Computed values

alpha-gallium mononitride, Sr_{Ga} defect, charge 0, spin 1/2, about Cs symmetry, nucleus: Sr with 5 N at 2.31 to 3.05 Å, part of the defect, 2.32 Å from the atom with the most spin | HSE06 (remark: the isotropic part lacks core polarization) | isotropic ⁸⁷Sr hyperfine coupling a: -9.18 MHz | axial ⁸⁷Sr hyperfine coupling b (A∥ = a + 2b): -13.3 MHz
tetragonal strontium titanium trioxide, (Sc_{Ti}–Na_{Sr}) defect complex, charge -1, spin 1/2, about C1 symmetry, nucleus: Sr with 12 O at 2.63 to 2.88 Å, 2.87 Å from the atom with the most spin | r²SCAN on HSE06 geometries (remark: this charge is never the stable one; some of the distortion may be the host's own; the isotropic part lacks core polarization) | isotropic ⁸⁷Sr hyperfine coupling a: 3.44 MHz | axial ⁸⁷Sr hyperfine coupling b (A∥ = a + 2b): -0.13 MHz